Simulation summary

Crystal & Symmetry & Case & measured & Method & Calculated bandgap energy [eV] \\
\hline
orthorhombic ScPt$_{2}$Si & Cmcm & - & - & mBEEF & 0.00 \\
monoclinic SnTeS$_{4}$ & C2/m & two-dimensional crystal, 2 monolayers & - & LDA & 0.63 \\
monoclinic Au$_{3}$GaSn & P2$_{1}$/m & (001) facet, 8.6-Å-thick slab & - & AM05 & 0.00 \\
tetragonal Fe$_{4}$Ni$_{3}$Pt & I4/mmm & - & - & PBEsol & 0.00 \\
orthorhombic SnSi$_{4}$C$_{3}$Ge$_{2}$ & Imm2 & two-dimensional crystal, 2 monolayers & - & optB88-vdW & 0.00 \\
tetragonal MgGa$_{2}$Al$_{2}$ & I4/mmm & (100) facet, 6.2-Å-thick slab & - & PBEsol+D3 & 0.00 \\
orthorhombic Zn$_{2}$HfO$_{4}$ & Pbam & (010) facet, 9.6-Å-thick slab & - & HSE06 & 4.52 \\
rhombohedral ZrS$_{2}$ & R-3m & - & ZrS2 (phase not stated): band gap 1.68 eV (indirect) & HSE06+D3 & 1.77 \\
pyrite-type SnN$_{2}$ & - & (001) facet, 10.2-Å-thick slab & - & HSE12s & 1.19 \\
rhombohedral PbSnSe$_{2}$ & R3m & two-dimensional crystal, 1L nanosheet & - & N12 & 0.76 \\
monoclinic SrPSe$_{3}$ & P2$_{1}$/c & - & - & HSE06 & 3.10 \\
trigonal V$_{2}$Ru & P-3m1 & - & - & optB86b-vdW & 0.00 \\
TaNbCrRu & - & (110) film, about 11 Å thick, with Ti for the outermost Cr & - & HSE06 & 0.00 \\
B19 WIr & Pmma & (110) facet, 10.5-Å-thick slab & - & HSE06 & 0.00 \\
hexagonal Ti$_{3}$Pd$_{3}$Si$_{2}$Ge & P-6 & - & - & mBEEF & 0.00 \\
monoclinic Ba$_{2}$MgO$_{3}$ & C2/c & (001) facet, 18.7-Å-thick slab & - & HISS & 4.41 \\